DFT results

| crystal | case | functional | remark | result |
|---|---|---|---|---|
| reaction MoH2Cp2* → MoHCp2* + H* on Mo(110) precovered with 11.4 H per nm² | in-plane cell area 1.75 nm² | RPBE//rev-vdW-DF2 | an adsorbate's ring lies on the surface, and has nearly left its metal; an adsorbed state may be short-lived | barrier height from the adsorbed reactant to the transition state 0.15 eV |
| surface reaction H2O2* → OOH* + H* over Ir(111) at a Me-amd coverage of 2.5 per nm² | 1.61 nm² cell, Me-amd: N,N'-dimethylacetamidinate | RPBE//rev-vdW-DF2 | - | barrier height from the adsorbed reactant to the transition state 0.70 eV |
| Al–acac bond scission in Al(acac)(CH3)2* yielding Al(CH3)2* + acac* on Ru(10-11) | acac: acetylacetonate | rev-vdW-DF2 | this method missed its lab check; the path may rise further; only an estimate, as no saddle converged | barrier height from the adsorbed reactant to the transition state 1.66 eV; Ea,app (from the gas-phase reactant) -1.39 eV |
| decomposition of adsorbed Al(CH3)3 to adsorbed Al(CH3)2 and adsorbed CH3 on Rh(211) with 5.6 preadsorbed Cl atoms per nm² | in-plane cell area 1.07 nm² | optB88-vdW//rev-vdW-DF2 | the same calculation in rev-vdW-DF2 missed its lab check on clean surfaces' barriers; a bond is so stretched that an adsorbate may be little more than its pieces; an adsorbed state may be short-lived; it may split as it lands; the saddle has no imaginary mode on a rigid slab; the layer rearranges into a higher form than its reference, and a lower one may exist | barrier height from the adsorbed reactant to the transition state 0.07 eV |